First-principles data

formula; case; method; remark; result
amorphous InGaZnO4 (a-InGaZnO4); "O atom (bonded to 1 In and 2 Ga; 3.60 Å from the defect) at an O vacancy holding one H (charge +1; as H on metal; the missing O was bonded to 3 In and 1 Ga; nearest metals Ga at 1.9 Å, In at 2.2 Å, In at 2.4 Å, In at 2.6 Å and Ga at 3.6 Å)"; r2SCAN; "such values missed their lab check; a learned potential made the glass"; "quadrupole coupling C_Q of ¹⁷O 5.43 MHz; field-gradient asymmetry η 0.33"
amorphous indium gallium zinc oxide with an atomic ratio of In:Ga:Zn = 1:1:2; O atom (bonded to 2 Ga and 1 Zn at 1.80 to 1.96 Å), quenched sample no. 5, free of defects; HSE06 on r²SCAN geometries; "such values missed their lab check; a learned potential made the glass"; quadrupole coupling C_Q of ¹⁷O 6.03 MHz
amorphous In-Ga-Zn oxide (In:Ga:Zn = 3:1:1); O atom (bonded to 3 In and 1 Zn at 2.00 to 2.20 Å), defect-free, quenched sample 3; r2SCAN; "such values missed their lab check; a learned potential made the glass"; "quadrupole coupling C_Q of ¹⁷O 2.24 MHz; field-gradient asymmetry η 0.82"
amorphous indium-zinc oxide (1:5 In:Zn); "O atom (bonded to 2 In and 2 Zn; 3.42 Å from the defect) at an O vacancy holding one H (charge -1; as H on metal; the missing O was bonded to 4 Zn; nearest metals Zn at 1.8 Å, Zn at 1.9 Å, Zn at 2.1 Å, Zn at 2.7 Å and Zn at 3.1 Å)"; r2SCAN; "such values missed their lab check; a learned potential made the glass; it may ionize in a larger cell; metals trap two of the electrons, and in HSE06 such forms are almost never as stable as charge +1"; "quadrupole coupling C_Q of ¹⁷O -2.45 MHz; field-gradient asymmetry η 0.78"
amorphous In-Ga-Zn oxide (In:Ga:Zn = 4:2:3); "O atom (bonded to 2 In and 1 Ga; 2.24 Å from the defect) at interstitial H (charge -1; as H on metal; nearest metals In at 1.8 Å, In at 2.0 Å, Ga at 2.1 Å, In at 2.6 Å and In at 3.5 Å)"; LAK on r²SCAN geometries; "such values missed their lab check; a learned potential made the glass; usually not the lowest form at this charge"; quadrupole coupling C_Q of ¹⁷O 5.56 MHz
amorphous indium-gallium oxide (1:1 In:Ga); "O atom (of a hydroxyl; neighbours Ga at 1.93 Å (which has 5 O), In at 2.12 Å (5 O); H at 0.993 Å; 0.99 Å from the defect) at interstitial H (charge +1; as a hydroxyl; nearest metals Ga at 2.4 Å, In at 2.6 Å, In at 2.6 Å, In at 2.9 Å and In at 3.2 Å)"; HSE06 on r²SCAN geometries; "such values missed their lab check; a learned potential made the glass"; "quadrupole coupling C_Q of ¹⁷O 6.49 MHz; field-gradient asymmetry η 0.47"
amorphous indium gallium zinc oxide with an atomic ratio of In:Ga:Zn = 10:1:1; "O atom (bonded to 2 In and 1 Zn; 3.22 Å from the defect) at an O vacancy (charge +2; the missing O was bonded to 3 In; nearest metals In at 2.3 Å, In at 2.5 Å, In at 3.0 Å, In at 3.2 Å and In at 3.5 Å)"; LAK on r²SCAN geometries; "such values missed their lab check; a learned potential made the glass"; quadrupole coupling C_Q of ¹⁷O 3.86 MHz
amorphous indium gallium zinc oxide with an atomic ratio of In:Ga:Zn = 1:4:1; "O atom (bonded to 3 Ga; 3.98 Å from the defect) at an O vacancy (charge 0; the missing O was bonded to 1 In and 1 Ga; nearest metals Ga at 1.6 Å, In at 1.7 Å, Ga at 2.8 Å, Zn at 3.0 Å and Ga at 3.7 Å)"; LAK on r²SCAN geometries; "such values missed their lab check; a learned potential made the glass"; quadrupole coupling C_Q of ¹⁷O 4.97 MHz
amorphous indium gallium zinc oxide with an atomic ratio of In:Ga:Zn = 2:1:3; "O atom (bonded to 2 In and 2 Zn; 3.24 Å from the defect) at an O vacancy (charge +2; the missing O was bonded to 2 In and 2 Zn; nearest metals Zn at 2.5 Å, Zn at 2.5 Å, In at 2.5 Å, In at 3.0 Å and Zn at 3.1 Å)"; HSE06 on r²SCAN geometries; "such values missed their lab check; a learned potential made the glass"; quadrupole coupling C_Q of ¹⁷O -2.33 MHz
amorphous indium gallium zinc oxide with an atomic ratio of In:Ga:Zn = 2:1:1; "O atom (bonded to 2 In and 1 Ga; to 3 In and 1 Ga without the defect; 3.88 Å from the defect) at an O vacancy (charge +2; the missing O was bonded to 2 In and 1 Ga; nearest metals In at 2.3 Å, Ga at 2.4 Å, In at 2.4 Å, In at 2.7 Å and Ga at 3.5 Å)"; LAK on r²SCAN geometries; "such values missed their lab check; a learned potential made the glass; includes a lasting rearrangement of the glass; the sign means little, as η is near 1"; quadrupole coupling C_Q of ¹⁷O -4.57 MHz
amorphous indium-zinc oxide (1:1 In:Zn); O atom (bonded to 3 In and 1 Zn at 2.03 to 2.23 Å), quenched sample no. 3, free of defects; HSE06 on r²SCAN geometries; "such values missed their lab check; a learned potential made the glass"; quadrupole coupling C_Q of ¹⁷O -3.03 MHz
amorphous In-Ga-Zn oxide (In:Ga:Zn = 5:1:3); O atom (bonded to 3 In and 1 Zn at 2.12 to 2.23 Å), defect-free, quenched sample 2; r2SCAN; "such values missed their lab check; a learned potential made the glass"; "quadrupole coupling C_Q of ¹⁷O 2.89 MHz; field-gradient asymmetry η 0.85"
amorphous In-Ga-Zn oxide (In:Ga:Zn = 2:1:2); "O atom (bonded to 1 In, 1 Ga and 1 Zn; 3.26 Å from the defect) at interstitial H (charge -1; as a hydroxyl; nearest metals In at 2.6 Å, Zn at 2.7 Å, In at 2.7 Å, In at 2.7 Å and In at 2.8 Å)"; r2SCAN; "such values missed their lab check; a learned potential made the glass; it may ionize in a larger cell; metals trap two of the electrons, and in HSE06 such forms are almost never as stable as charge +1; includes a lasting rearrangement of the glass"; "quadrupole coupling C_Q of ¹⁷O -3.20 MHz; field-gradient asymmetry η 0.24"
amorphous In-Ga-Zn oxide (In:Ga:Zn = 1:3:2); "O atom (neighbours Ga at 1.80 Å (which has 4 O), Ga at 1.83 Å (4 O), Ga at 2.34 Å (5 O); 2.99 Å from the defect) at an O vacancy (charge +2; the missing O was bonded to 1 Ga and 2 Zn; nearest metals Zn at 2.4 Å, Zn at 2.6 Å, Ga at 2.8 Å, Ga at 3.4 Å and Ga at 3.4 Å)"; HSE06 on r²SCAN geometries; "such values missed their lab check; a learned potential made the glass; the sign means little, as η is near 1"; "quadrupole coupling C_Q of ¹⁷O -5.73 MHz; field-gradient asymmetry η 0.93"
amorphous In-Ga-Zn oxide (In:Ga:Zn = 3:1:2); "O atom (bonded to 2 Ga and 1 Zn; 3.80 Å from the defect) at interstitial H (charge +1; as a hydroxyl; nearest metals In at 2.6 Å, In at 2.7 Å, Ga at 2.9 Å, In at 3.0 Å and Ga at 3.1 Å)"; LAK on r²SCAN geometries; "such values missed their lab check; a learned potential made the glass"; quadrupole coupling C_Q of ¹⁷O -4.75 MHz
amorphous In-Ga oxide (In:Ga = 1:2); "O atom (bonded to 1 In and 2 Ga; 2.82 Å from the defect) at interstitial H (charge -1; as H on metal; nearest metals In at 1.9 Å, In at 1.9 Å, Ga at 2.7 Å, Ga at 2.8 Å and Ga at 3.3 Å)"; HSE06 on r²SCAN geometries; "such values missed their lab check; a learned potential made the glass; usually not the lowest form at this charge"; quadrupole coupling C_Q of ¹⁷O 5.85 MHz